TaPd2Cu2 (space group C2/m) / r²SCAN / elastic stiffness constant C44: 112 GPa / elastic stiffness constant C55: 59.3 GPa / elastic stiffness constant C66: 114 GPa / elastic stiffness constant C15: 8.1 GPa / elastic stiffness constant C25: -0.5 GPa / elastic stiffness constant C35: -26.3 GPa
CuCaGe2O6 (space group No. 15) / r²SCAN (remark: elastically unstable) / elastic stiffness constant C46: 23.4 GPa
Sn4PtPdLa2 (space group No. 6) / r²SCAN / elastic stiffness constant C11: 105 GPa / elastic stiffness constant C12: 51.1 GPa / elastic stiffness constant C13: 71.1 GPa / elastic stiffness constant C22: 126 GPa / elastic stiffness constant C23: 79.1 GPa / elastic stiffness constant C33: 134 GPa
GeOF2 (space group Pnna) / r2SCAN+rVV10 / elastic stiffness constant C44: 8.3 GPa / elastic stiffness constant C55: 11.2 GPa / elastic stiffness constant C66: 9.4 GPa
In2PdTi (space group No. 123) / r²SCAN / elastic stiffness constant C11: 159 GPa / elastic stiffness constant C12: 74.7 GPa / elastic stiffness constant C13: 95.2 GPa / elastic stiffness constant C33: 131 GPa / elastic stiffness constant C44: 76.1 GPa / elastic stiffness constant C66: 54.8 GPa
Ba2YB2O6Cl (space group No. 11) / r²SCAN / elastic stiffness constant C11: 176 GPa / elastic stiffness constant C12: 43.9 GPa / elastic stiffness constant C13: 54.3 GPa / elastic stiffness constant C22: 157 GPa / elastic stiffness constant C23: 56.5 GPa / elastic stiffness constant C33: 85.2 GPa
Ta5Ru6Cu (space group Immm) / r²SCAN / elastic stiffness constant C44: 112 GPa / elastic stiffness constant C55: 56.2 GPa / elastic stiffness constant C66: 113 GPa
AlInSe3 (space group No. 169) / r2SCAN+rVV10 / elastic stiffness constant C11: 56.0 GPa / elastic stiffness constant C12: 24.4 GPa / elastic stiffness constant C13: 19.4 GPa / elastic stiffness constant C33: 59.8 GPa / elastic stiffness constant C44: 19.3 GPa
C15H10CsNO4 (space group No. 4) / r2SCAN+rVV10 / elastic stiffness constant C44: 1.9 GPa / elastic stiffness constant C55: 11.7 GPa / elastic stiffness constant C66: 4.7 GPa / elastic stiffness constant C15: 2.3 GPa / elastic stiffness constant C25: 0.1 GPa / elastic stiffness constant C35: 4.9 GPa
C9H11BrN2O3 (space group P-1) / r2SCAN+rVV10 / elastic stiffness constant C11: 30.9 GPa / elastic stiffness constant C12: 12.4 GPa / elastic stiffness constant C13: 10.5 GPa / elastic stiffness constant C22: 19.1 GPa / elastic stiffness constant C23: 5.7 GPa / elastic stiffness constant C33: 40.9 GPa
AlBaLiF6 (space group No. 14) / r²SCAN / elastic stiffness constant C46: -2.5 GPa
Al4Y5 (space group No. 12) / r²SCAN / elastic stiffness constant C46: -1.3 GPa